DFT results

Compound; Case; Functional; Remark; Result
polar orthorhombic (Pca21) ZrO2 with Ti on 12.5% of the cation sites; (001) film at 0% biaxial strain, one quasi-random Zr28Ti4O64 cell, lowest unconstrained path found for polarization reversal in 32 formula units; HSE06 on r2SCAN+rVV10 geometries; not checked against measurements; switching barrier 8.8 meV per formula unit
Li and Hf co-doped wurtzite AlN (8.33% and 16.7% of cation sites, respectively); zero stress, single Al36Hf8Li4N48 SQS, homogeneous polarization switching via the nonpolar h-BN-like phase; r2SCAN meta-GGA; not checked against measurements; "switching barrier 113.4 meV per formula unit; energy of the reversed state relative to the start, with the dopants left in place 3.4 meV per formula unit; spontaneous polarization (half the charge switched along c) 120.1 μC/cm²"
Ga and La co-doped wurtzite AlN (4.17% and 4.17% of cation sites, respectively); stress-free, single Al44Ga2La2N48 special quasirandom structure, lowest-barrier path found without constraints for polarization reversal in 48 formula units; r2SCAN meta-GGA; not checked against measurements; switching barrier 78.1 meV per formula unit
polar orthorhombic (Pca21) Hf0.5Zr0.5O2 with N on 3.12% of the anion sites and compensating vacancies on 1.56% of the O sites; (111) film at +2% biaxial strain, one quasi-random Hf16Zr16O61N2 cell, uniform polarization reversal with the polar and spacer layers swapping roles; HSE06 on r2SCAN+rVV10 geometries; not checked against measurements; switching barrier 40.7 meV per formula unit
wurtzite-type AlN with yttrium substituted on 33.3% of the cation sites; Al32Y16N48 SQS (one configuration), (0001) film strained biaxially by -3%, homogeneous +P to -P or reverse switching through the layered hexagonal structure; DFT (PBEsol); not checked against measurements; "switching barrier 457.7 meV per formula unit; energy of the reversed state relative to the start, with the dopants left in place 3.7 meV per formula unit"
polar orthorhombic (Pca21) ZrO2 with uncompensated vacancies on 3.12% of the O sites; (111) film at -2% biaxial strain, Zr32O62 cell, uniform polarization reversal with the polar and spacer layers swapping roles; DFT-LDA; not checked against measurements; "switching barrier 36.3 meV per formula unit; energy of the reversed state relative to the start, with the dopants left in place 11.3 meV per formula unit; spontaneous polarization (half the charge switched along c) 62.6 μC/cm²"
Al- and P-codoped o-Hf0.5Zr0.5O2 (Pca2₁), Al at 3.12% and P at 3.12% of the cation sublattice; stress-free, single Hf15Zr15AlPO64 special quasirandom structure, collective polarization reversal through the Pbcm intermediate with oxygen crossing the cation planes; DFT-LDA; not checked against measurements; "switching barrier 153.4 meV per formula unit; energy of the reversed state relative to the start, with the dopants left in place -11.7 meV per formula unit; spontaneous polarization (half the charge switched along c) 75.0 μC/cm²"
Zn and Si co-doped wurtzite Al0.75Sc0.25N (4.17% and 4.17% of cation sites, respectively); zero stress, single Al32Sc12Si2Zn2N48 SQS, homogeneous polarization switching via the nonpolar h-BN-like phase; HSE06 on r2SCAN+rVV10 geometries; not checked against measurements; switching barrier 131.5 meV per formula unit
Zn and Hf co-doped wurtzite AlN (8.33% and 8.33% of cation sites, respectively); Al40Zn4Hf4N48 SQS (one configuration), (0001) film strained biaxially by -2%, homogeneous +P to -P or reverse switching through the layered hexagonal structure; DFT-LDA; not checked against measurements; "switching barrier 485.4 meV per formula unit; energy of the reversed state relative to the start, with the dopants left in place 4.0 meV per formula unit; spontaneous polarization (half the charge switched along c) 138.0 μC/cm²"
Li and Si co-doped wurtzite AlN (12.5% and 25% of cation sites, respectively); zero stress, single Al30Si12Li6N48 SQS, homogeneous polarization switching via the nonpolar h-BN-like phase; DFT (PBEsol); not checked against measurements; "switching barrier 189.0 meV per formula unit; energy of the reversed state relative to the start, with the dopants left in place -0.2 meV per formula unit; spontaneous polarization (half the charge switched along c) 138.5 μC/cm²"
Mg and Si co-doped wurtzite Al0.67Sc0.33N (8.33% and 8.33% of cation sites, respectively); stress-free, single Al24Sc16Si4Mg4N48 special quasirandom structure, lowest-barrier path found without constraints for polarization reversal in 48 formula units; HSE06 on r2SCAN+rVV10 geometries; not checked against measurements; switching barrier 54.9 meV per formula unit
Ge- and Ti-codoped o-ZrO2 (Pca2₁), Ge at 3.12% and Ti at 3.12% of the cation sublattice; at zero stress, one Zr30GeTiO64 SQS realization, spatially uniform switching, roles of polar and spacer layers exchanged; HSE06 on r2SCAN+rVV10 geometries; not checked against measurements; switching barrier 23.4 meV per formula unit
S-substituted polar orthorhombic ZrO2 (Pca2_1) with S on 6.25% of the anion sites; homogeneous switching via polar/spacer layer exchange, stress-free Zr32O60S4 cell; HSE06 on r2SCAN+rVV10 geometries; not checked against measurements; switching barrier 72.0 meV per formula unit
Sr- and W-codoped o-ZrO2 (Pca2₁), Sr at 6.25% and W at 6.25% of the cation sublattice; stress-free, single Zr28Sr2W2O64 special quasirandom structure, collective polarization reversal through the Pbcm intermediate with oxygen crossing the cation planes; DFT-LDA; not checked against measurements; "switching barrier 114.3 meV per formula unit; energy of the reversed state relative to the start, with the dopants left in place 0.1 meV per formula unit; spontaneous polarization (half the charge switched along c) 67.2 μC/cm²"
polar orthorhombic (Pca21) ZrO2 with Ba on 6.25% of the cation sites and Ta on 12.5% of the cation sites; stress-free, one quasi-random Zr26Ta4Ba2O64 cell, lowest unconstrained path found for polarization reversal in 32 formula units; DFT (PBEsol); not checked against measurements; switching barrier 9.4 meV per formula unit
polar orthorhombic (Pca21) Hf0.25Zr0.75O2 with Ca on 3.12% of the cation sites and compensating vacancies on 1.56% of the O sites; stress-free, one quasi-random Zr24Hf7CaO63 cell, uniform polarization reversal through the tetragonal structure; DFT-LDA; not checked against measurements; "switching barrier 33.2 meV per formula unit; energy of the reversed state relative to the start, with the dopants left in place 14.8 meV per formula unit; spontaneous polarization (half the charge switched along c) 51.1 μC/cm²"